Simulation summary

ordered Hf0.25Zr0.75Re2 [No. 156] | PET-MAD-S 1.6 (machine-learned potential) | B0: 152 GPa
MoWTi4Al6 [No. 8] | PET-MAD-S 1.6 (machine-learned potential) (remark: doubtful: it relaxed to a cell whose proportions differ from the given one's by over 8%) | B0: 126 GPa
ordered YSi1.5Ge1.5 [No. 12] | PET-OMat-S (machine-learned potential) | B0: 78 GPa
Zr6AlGa2N3 [No. 12] | PET-OMat-S (machine-learned potential) | B0: 126 GPa
NiPd3Au3In2 [Cm] | MACE-MPA-0 (machine-learned potential) | B0: 123 GPa
Sc6CuSe2 [No. 189] | r2SCAN | B0: 80 GPa
Sc2Cr2CSi2 [C2/m] | PBEsol | B0: 157 GPa
Mg2CdN2 [No. 139] | PET-OMAD-S (machine-learned potential) | B0: 111 GPa
Hf2NiCu3Al2 [No. 156] | MACE-MPA-0 (machine-learned potential) | B0: 143 GPa
Zn2WCu12 [C2/m] | PET-OMat-S (machine-learned potential) | B0: 138 GPa
Li2CuAs [No. 63] | r2SCAN | B0: 43 GPa
In3Al2P4As [No. 44] | PBEsol | B0: 72 GPa
Ba2Ag2Al2Ga3Sn [No. 5] | SevenNet-l3i5 (machine-learned potential) | B0: 49 GPa
Y3Ir2Pd [Cmmm] | PET-OMat-S (machine-learned potential) | B0: 112 GPa
Ba3Mg2As4 [C2/m] | PET-OMat-S (machine-learned potential) | B0: 37 GPa
CoIn4 [Pm-3m] | PET-OMat-S (machine-learned potential) | B0: 52 GPa